First-principles data

- structurally distorted (100)-oriented cubic TaN with a bare surface, W atom (bonded to 6 F, and to N and Ta of the surface) of intact adsorbed WF6, areal coverage of 0.65 per square nanometer: PBEsol ΔSCF on r2SCAN+rVV10 geometries (remark: not checked against measurements; the thin slab distorts; the surface is metastable, as it has a lower form; a lower magnetic state wasn't used; the slab is probably too thin, so it may be 0.4 eV off; a bond of the surface opens; less sure for a transition metal in a compound) core-level W 4f7/2 binding-energy shift (relative to W bonded to 6 F in gaseous WF6, after adding the adsorbate-free surface's work function) -8.34 eV